InZn4Cu3Pd2 (R-3m) by a learned potential, quasi-harmonic to first order, on a structure that the potential relaxed and DFT didn't => axial thermal expansivity (1/c)(dc/dT) at 300 K from an ML potential 16.5 ppm/K
wurtzite GaP (P63mc) by HSE06 => enthalpy of formation -0.51 eV atom⁻¹; vs experimental value: GaP (cubic, F-43m): formation enthalpy -102 kJ/mol, or -0.529 eV/atom
2Ha-TaSe2 by r2SCAN => enthalpy of formation -0.94 eV atom⁻¹
Pr4O5Se (Pm) by r2SCAN => density 6.53 g/cm3, decomposition energy ΔEd (compound minus competing phases) 88 meV/atom
Rh6SrSiSb3 (P-6m2) by isotropic Eliashberg theory in r2SCAN => r2SCAN-based critical temperature within the isotropic Migdal–Eliashberg formalism 0.0 K
Ni2LaGe (R-3m) by r2SCAN => decomposition energy ΔEd (compound minus competing phases) 27 meV/atom, N(EF) 0.61 per eV per atom
CsLuS2 (P63/mmc) by r2SCAN+rVV10 => magnetization M 0.00 μ_B/atom
Tc3WTaZr (P3m1) by r2SCAN => theoretical Eg 0.00 eV
ScSeBr (Pmmn) by r2SCAN+D4 => enthalpy of formation -1.97 eV atom⁻¹
IrNaS2 (P63/mmc) by r2SCAN+rVV10 => enthalpy of formation -0.83 eV atom⁻¹
SrLiAs (Pnma) by HSE06 => theoretical Eg 1.71 eV
FeCePN (P4/nmm) by r2SCAN => density 7.28 g/cm3, cohesive energy 5.41 eV atom⁻¹, N(EF) 0.315 per eV per atom
B2 InPd, wavelength: 800, thickness: 10 by PBEsol => minimum principal-axis plasma energy ħω_p,min 7.79 eV, R(800 nm) 85 %, plasmonic quality factor −ε1/ε2 at 800 nm 2.88, CIELAB L* 73, a* (+ red, − green) -2, b* 2
In2PdCa (Cmcm) by r2SCAN, for the best-conducting or the mean polarisation => ħω_p of the lowest plasmon (most conductive polarisation or polarisation average) 11.78 eV
Hf2SnC MAX phase (P63/mmc) by PBEsol, quasi-harmonic to first order => GGA-PBEsol mean Grüneisen coefficient at 300 K 1.51, coefficient of linear thermal expansion parallel to the a axis at 300 K calculated with PBEsol 8.1 ppm/K, αb (300 K, PBEsol) 8.1 ppm/K, CTE ∥ c at 300 K (PBEsol) 5.5 ppm/K; vs experimental value: linear thermal expansion coefficient 8.1 10⁻⁶/K (211 MAX phase, polycrystal, dilatometry)
Sc3P (Pnma) by r2SCAN => magnetization M 0.00 μ_B/atom
HgK6Se4 (P63mc) by r2SCAN+rVV10 => maximum thickness-extensional electromechanical coupling k_t² 11.0 %, maximum longitudinal piezoelectric strain coefficient 37.6 pC/N, largest e33 over all crystal orientations 0.44 C/m2, largest thin-film transverse piezoelectric coefficient e31,f 0.47 C/m2, maximum piezoelectric voltage constant g33 413.7 mV m/N, highest thin-film figure of merit for energy harvesting (e31,f²/ε) 2.8 GPa
CuTl4I5 (I4/m) by PBEsol => magnetization M 0.00 μ_B/atom
Bi4PdI2 (I4/mcm) by r2SCAN+rVV10 => mean atomic volume 34.6 Å³/atom
RuSrPH (P4/nmm) by r2SCAN+rVV10 => enthalpy of formation -0.94 eV atom⁻¹
PaYBa2O6 (Fm-3m) by r2SCAN => density 6.73 g/cm3, decomposition energy ΔEd (compound minus competing phases) 33 meV/atom, cohesive energy 6.77 eV atom⁻¹
Pd2Tc3Li (P-6m2) by linear response in PBEsol => λep 0.86
Sr3As8P6 (P21/c) by r2SCAN+rVV10 (remark: without LO-TO splitting) => top zone-centre optical mode 377 1/cm
NaFe2Al6Si3 (P6/mmm) by PBE => mean atomic volume 16.3 Å³/atom